DFT results

At the ωB97M-V//r²SCAN+rVV10 level, bis(ethylcyclopentadienyl)ruthenium adsorbed on a full inhibitor layer of trimethoxy(propyl)silane (bound by Si(nPr)(OMe)3 + H* → SiC5H13O2* + CH4O; 2.8 per nm²), less one molecule per cell, on amorphous SiO2 with 4.1 OH per nm² (1.45 nm² cell) (remark: not checked against measurements; one patch of a glass that a learned potential made; the slab has a lower form) shows an energy of molecular adsorption, with negative values meaning bound of -0.93 eV. According to optB88-vdW//r²SCAN+rVV10, MoO2Cl2 adsorbed on a full inhibitor layer of trichloro(propyl)silane (bound by Si(nPr)Cl3 + H* → SiC3H7Cl2* + HCl; 2.7 per nm²), less one molecule per cell, on amorphous Al2O3 film surface with an areal OH density of 7.2/nm² (1.11 nm² of surface per supercell) (remark: not checked against measurements; one patch of a glass that a learned potential made; the slab has a lower form) has an energy of molecular adsorption, with negative values meaning bound of -1.11 eV. At the optB88-vdW//r²SCAN+rVV10 level, tricarbonyl(trimethylenemethane)ruthenium adsorbed on a full inhibitor layer of (dimethylamino)trimethylsilane (bound by SiMe3(NMe2) + H* → SiC3H9* + C2H7N; 3.0 per nm²) on hydroxylated monoclinic ZrO2 (-111) surface with a bridging OH density of 4.5 nm⁻² (1.33 nm² of surface per supercell) (remark: not checked against measurements) shows an energy of molecular adsorption, with negative values meaning bound of -0.59 eV. At the r²SCAN+rVV10 level, tetrakis(dimethylamido)hafnium adsorbed on a full inhibitor layer of 3-hexyne (bound by hexyne → C6H9* + ½ H2; 3.3 per nm²) on clean Mo(110) (1.54 nm² of surface per supercell) (remark: not checked against measurements) shows an energy of molecular adsorption, with negative values meaning bound of -0.76 eV. According to r²SCAN+rVV10, bis(ethylcyclopentadienyl)ruthenium adsorbed on a full inhibitor layer of diethyl disulfide (bound by Et2S2 → 2 C2H5S*; 2.5 per nm²), less one molecule per cell, on clean Ru(0001) (1.57 nm² of surface per supercell) (remark: not checked against measurements) has an energy of molecular adsorption, with negative values meaning bound of -1.31 eV. At the r²SCAN+rVV10 level, HfCl4 adsorbed on a full inhibitor layer of pentanenitrile (bound by BuCN → C5H8N* + ½ H2; 2.7 per nm²), less one molecule per cell, on bare W(110) (1.48 nm² cell) (remark: not checked against measurements) shows an energy of molecular adsorption, with negative values meaning bound of -2.48 eV. At the ωB97M-V//r²SCAN+rVV10 level, (dimethylamino)trimethylsilane adsorbed on hydroxylated monoclinic HfO2(-111), with 2.3 terminal OH and 2.3 bridging OH per nm² (1.31 nm² cell) (remark: not checked against measurements) shows an energy of molecular adsorption, with negative values meaning bound of -1.33 eV. According to rev-vdW-DF2//r²SCAN+rVV10, WCl5 adsorbed on pristine (100) surface of TiN (1.16 nm² of surface per supercell) (remark: not checked against measurements) has an energy of molecular adsorption, with negative values meaning bound of -5.18 eV.